First-principles data

[transition-state theory on HSE06-D3(BJ)//r2SCAN+rVV10] α-cristobalite SiO2(101) with 4.9 single silanols per nm², reaction O-Si(SiCl3)Cl2* + OH → O-Si(SiCl3)Cl(OH)* + Cl (ligand's substitution by a radical; following O-H* + Si2Cl6 → O-Si(SiCl3)Cl2* + HCl; the grafted Si is bonded to one O of the surface; SiCl3 = trichlorosilyl), 1.63 nm² cell (remark: not checked against measurements; a barrierless path may exist): log10 of the gas-surface reaction rate per available site (s⁻¹) at a reactant partial pressure of 1 Torr and 100 °C = 2.9, log10 of the gas-surface reaction rate per available site (s⁻¹) at a reactant partial pressure of 1 Torr and 200 °C = 2.8, log10 of the gas-surface reaction rate per available site (s⁻¹) at a reactant partial pressure of 1 Torr and 300 °C = 2.8, log10 of the gas-surface reaction rate per available site (s⁻¹) at a reactant partial pressure of 1 Torr and 400 °C = 2.9
[r2SCAN] additional molybdenum atom in the amorphous As2Se3 matrix, charge state +1, averaged over the lowest-energy site in each cell (remark: this method missed its lab check; a learned potential made the glass; the guest binds to a flaw of the glass in some cells): shortest Mo–X distance (X = any atom) = 2.34 Å
[binary-encounter-Bethe (BEB) theory on G0W0 levels//ωB97X-D3(BJ)] gaseous BBr2, name: boron dibromide (remark: not checked against measurements): total electron ionization cross section at 70 eV = 10.2 Å², total electron ionization cross section at 100 eV = 9.55 Å², total electron ionization cross section at 200 eV = 7.11 Å², total electron ionization cross section at 500 eV = 3.97 Å², total electron ionization cross section at 1000 eV = 2.36 Å²
[r2SCAN+rVV10//rev-vdW-DF2] reaction Rh(EtCp)(cod)* → Rh(EtCp)* + cod* on Rh(111) precovered with 10.2 H per nm², 1.57 nm² cell, cod: 1,5-cyclooctadiene (remark: the same calculation in rev-vdW-DF2 missed its lab check on clean surfaces' barriers; any barrier to entering the layer is left out; DFT didn't follow the whole path; the slab's lower magnetic state isn't used): transition-state energy referenced to the vapor-phase reactant = -0.28 eV
[r2SCAN] ZB GaAs, Be-on-Ga substitution adjacent to a N-on-As substitution, charge -1, C3v symmetry, local vibrational mode: the 2nd highest of 4, shared by the defect's N and Be, 2-fold degenerate: harmonic wavenumber shift Δν for ¹⁵N-for-¹⁴N substitution at the defect's nitrogen atom = -11.7 1/cm
[r2SCAN] amorphous Ga-Zn oxide (Ga:Zn = 5:1), O atom (neighbours Ga at 1.87 Å (which has 5 O), Ga at 1.89 Å (6 O), Ga at 1.99 Å (4 O); 3.58 Å from the defect) at interstitial H (charge -1; as H on metal; nearest metals Ga at 1.6 Å, Zn at 2.0 Å, Ga at 3.1 Å, Zn at 3.1 Å and Zn at 3.2 Å) (remark: such values missed their lab check; a learned potential made the glass; usually not the lowest form at this charge; includes a lasting rearrangement of the glass): electric quadrupole coupling constant C_Q of the O-17 nucleus = 4.12 MHz, quadrupole asymmetry parameter η = 0.57
[r2SCAN+rVV10] Si(001)-(2×1) slab with the remaining surface sites passivated by hydrogen, band of the symmetric Si-H stretch of SiH3 bonded to Si (one mode per cell) at the reacting site after the step Si2H6(g) → Si2H5* + H* (at the two atoms of one dimer (bare Si and bare Si)), 2.4 nm² per periodic cell (remark: not checked against measurements; the product may have lower forms): IR intensity per cell with the field normal to the surface = 0.4 km/mol
[HSE06] amorphous oxide of Ga and Zn in the atomic ratio 1:1, O vacancy with one H 3.2 Å away (charge 0; as H on metal; the missing O was bonded to 2 Ga and 1 Zn; the metals nearest to the vacant site are Ga at 1.6 Å, Zn at 1.7 Å, Zn at 2.6 Å, Ga at 3.1 Å and Ga at 3.2 Å) (remark: not checked against measurements; a learned potential made the glass): energy with respect to the mean of the two adjacent charge states (positive means this state is never stable) = 1.22 eV
[r2SCAN+rVV10] 6-atom indium nucleus on the surface of monolayer MoTe2, lowest in energy among the heaped or upright isomers: shortest In-In distance in the cluster = 2.88 Å, minimum distance to surface Te atoms = 3.34 Å, Q_Bader of the cluster = 0.39 e, cluster net spin magnetic moment from Hirshfeld analysis = 0.0 Bohr magnetons, adhesion energy from a single-point free-cluster reference at the supported geometry (positive if bound) = 1.59 eV
[HSE06] ordered AlSb0.5As0.5 [P-4m2, no. 115], I-on-As substitution, atomically ordered alloy: d_min(I–Al), q = +2 = 2.90 Å, I off-site displacement, q = +2 = 0.00 Å
[PBE0-D3(BJ)/SMD//B3LYP-D4 with no outer waters and a literature proton hydration energy] aqueous dissociation ([Bi(C5H7O2)(H2O)6]^2+ = [Bi(C5H7O2)(OH)(H2O)2]^+ + 3 H2O + H^+), ligand, in any protonation state: acetylacetonate (remark: the same calculation in ωB97M-V/SMD missed its lab check; the method's mean absolute error on like measurements is 4.1 log units): dissociation constant (pKa, 25 °C) = -0.8
[r2SCAN molecular dynamics] rearranged form of bare monoclinic HfO2(001), then modified (added HCl: 0.9 per nm²), recoil ejection of HfCl from the surface, single trajectory, E_recoil = 18.75 eV, HfCl with its bridging ligands kicked collectively along the outward normal, 5 Hf–O + 1 Cl–Hf bonds to the surface, Hf depth 1.97 Å below the top atom, cell area 1.06 nm², 0 K, leaving fragment = kicked atoms + ligands still attached − any lost: height of the departing fragment above its starting position at 112.3 fs = 3.52 Å, height of the departing fragment above its starting position at 137.8 fs = 4.01 Å, height of the departing fragment above its starting position at 166.3 fs = 4.50 Å, height of the departing fragment above its starting position at 200.8 fs = 5.02 Å, height of the departing fragment above its starting position at 239.8 fs = 5.50 Å
[r2SCAN+rVV10] Pca2_1 Hf0.5Zr0.5O2:Mg with 3.12% Mg on the cation sublattice and 1.56% compensating plus 1.56% uncompensated V_O on the O sublattice, zero stress, single Zr16Hf15MgO62 SQS, single domain, axis 1 ∥ long axis, axis 3 ∥ P (fluorite reference) (remark: not checked against measurements): d33 = -2.1 pm/V, d31 = -1.4 pm/V, d32 = -2.3 pm/V, d15 = -0.6 pm/V, d24 = 10.9 pm/V, d33,f of a substrate-clamped film along the c axis = -3.24 pm/V
[PBEsol] bare p(2x2) Ge(100) slab with buckled Ge–Ge dimers, band of the rock of CH3 bonded to C (mixed with the rock of CH3 bonded to N; C-C stretch of CH3 bonded to C; the highest in wavenumber of 3 such; 5 modes per cell) at the reacting site after the step Hf(NEtMe)4 → Hf(NEtMe)3* + NEtMe*, 1.3 nm² per periodic cell (remark: not checked against measurements; another conformer than in r2SCAN+rVV10; the product may have lower forms; rough, from few k-points): IR band intensity per simulation cell (sum over both field directions parallel to the surface) = 100 km/mol
[HSE06 on r2SCAN geometries] amorphous oxide with a metal composition of In:Ga:Zn = 10:1:1, O atom (bonded to 4 In at 2.12 to 2.24 Å) (the lower in coupling of 2 such), melt-quench model no. 5, without defects (remark: such values missed their lab check; a learned potential made the glass): electric quadrupole coupling constant C_Q of the O-17 nucleus = -1.61 MHz
[rev-vdW-DF2] bare Ru(0001), band of the antisymmetric stretch of H bonded to B and Ru (mixed with the symmetric stretch of H bonded to B and Ru; the lower in wavenumber of 2 such; one mode per cell) at the reacting site after the step BH3 → BH2* + H*, 1.0 nm² cell (remark: such values missed their lab check in r2SCAN+rVV10; the product may have lower forms): vibrational frequency in the harmonic approximation = 775 1/cm